First-principles data

MACE-MPA-0 (machine-learned potential) run on TaV2N3 (tantalum vanadium nitride) (P4/mmm) finished: volume = 11.1 Å3/atom
r²SCAN run on AsGaIn3P3 (R3m) finished: volume = 25.0 Å3/atom
LC-ωPBE run on CsRbCu4V2S8 (Pm) finished: volume = 23.6 Å3/atom
GFN1-xTB (tight binding) run on ordered Sn0.6Si0.4 (R3m) finished: volume = 28.7 Å3/atom
HSE06 run on PtPdSi4 (platinum palladium silicide) (P4/mmm), pressurized to 10 GPa finished: volume = 14.9 Å3/atom
r²SCAN run on Ga3NO3 (R-3m) finished: volume = 10.2 Å3/atom
PBEsol run on GdGaO3 (R-3c) finished: volume = 11.1 Å3/atom
GFN1-xTB (tight binding) run on GeSi3 (R3m) finished: volume = 22.5 Å3/atom